Calculated properties

Within SevenNet-0 (machine-learned potential), CoNiSi4 (Imma, no. 74) is found to have an average volume per atom of 13 Å3/atom.